Task: estimate the r²SCAN result for an O atom (bonded to 1 In, 1 Ga and 1 Zn at 1.86 to 2.13 Å) in amorphous InGaZnO4 (defect-free, quenched sample 8) (remark: such values missed their lab check; a learned potential made the glass).
Answer: nuclear quadrupole coupling constant C_Q of ¹⁷O -4.22 MHz and asymmetry parameter of the nuclear quadrupole interaction 0.62